Compound	Space group	System	experiment	Functional	Remark	Result
GaP (gallium(III) phosphide)	-	-	bulk modulus 91 GPa (zincblende)	GFN1-xTB (tight binding)	-	bulk modulus 68 GPa
Sr₂HfNbO₆	P4/mmm, No. 123	-	-	SevenNet-l3i5 (machine-learned potential)	-	formation energy per atom -3.04 eV atom⁻¹
K₂LuAuI₆	Fm-3m, No. 225	-	-	vdW-DF2	doubtful: it includes the strain energy of another functional's geometry	formation energy per atom -1.49 eV atom⁻¹
antifluorite dimagnesium silicide	-	in the Mg₂Ge lattice	-	DFT (PBEsol)	-	lowest q = 0 optical phonon frequency ν_opt (minus sign if imaginary) 250.4 cm^-1
CdSnO₃ (cadmium metastannate)	R32, No. 155	-	-	DFT (PBE)	-	lowest q = 0 optical phonon frequency ν_opt (minus sign if imaginary) 74.55 cm^-1
AlB₃N₂As₂	P3m1, No. 156	in the AlB₃N₂P₂ lattice	-	DFT (r2SCAN)	doubtful: so small a gap may close between the k-points	calculated band-gap energy 0.07 eV
TiMg	P4/mmm, No. 123	-	-	PET-OMat-S (machine-learned potential)	-	volume per atom 19.3 A^3/atom
Li16Sb2N8O	R-3	-	-	DFT (PBEsol)	-	conduction-band effective mass 0.41 m_0